Formula, Case, Method, Remark, Quadrupole coupling C_Q of ¹⁷O [MHz]
a-InGaZnO4 at a low density of 5.24 g/cm³, "O atom (bonded to 1 In, 1 Ga and 2 Zn at 1.90 to 2.33 Å), non-defective cell, melt-quench realization 2", r2SCAN with semicore states, such values missed their lab check; a learned potential made the glass, 1.60